First-principles data

At the DFT (r2SCAN) level, yttrium magnesium platinum germanide (Y3Mg3PtGe2) in P-62m shows an EFG V_zz (Y) of -1.70 ×10²¹ V/m², a η_Q(Y) of 1, an EFG V_zz (Mg) of 1.14 ×10²¹ V/m², a η_Q(Mg) of 0.86, a magnitude of C_Q(Mg) of 5.50 MHz and a Mg NQR frequency ν_NQR (highest line) of 1.49 MHz. At the r2SCAN+U level, α-manganese(IV) oxide shows an electron effective mass in the ab plane of 2.7 mₑ and an electron m* (∥ c) of 1.4 mₑ. At the DFT (r2SCAN) level, hafnium zirconium gold carbide (HfZrAuC) in R3m shows a C_abs/V of a small sphere in water (400–700 nm) of 17 μm²/μm³ and a C_abs/V of a small sphere in water (700–1350 nm) of 5.9 μm²/μm³. At the DFT (r2SCAN) level, Y6Pd2Zn in Immm shows an ε_2^inter(0.5 eV) of 52, an ε_2^inter(0.75 eV) of 49, an ε_2^inter(1 eV) of 40, an ε_2^inter(1.25 eV) of 32, an ε_2^inter(1.5 eV) of 24 and an ε_2^inter(2 eV) of 18. According to DFT (r2SCAN), intermetallic LaSc2Ir2 in I4/mmm has a CIELAB lightness of 74, an a* value of -1, a CIELAB b* of -6 and a C* (CIELAB color) of 6. According to DFT (r2SCAN), SrMg2Sn2 in P4/nmm has a C_abs/V of a small sphere in water (400–700 nm) of 11 μm²/μm³ and a C_abs/V of a small sphere in water (700–1350 nm) of 6.1 μm²/μm³. At the DFT (r2SCAN) level, lanthanum manganese copper phosphide (LaMnCuP2) in I-4m2 shows a mean net atomic charge of La from Bader analysis of 1.63 e, a mean net atomic charge of Mn from Bader analysis of 0.82 e, a mean net atomic charge of Cu from Bader analysis of 0.15 e and a mean net atomic charge of P from Bader analysis of -1.30 e. At the DFT (r2SCAN) level, La5Au4In in P4/mmm shows a closest La–Au contact distance of 3.25 Å and a closest La–In contact distance of 3.43 Å.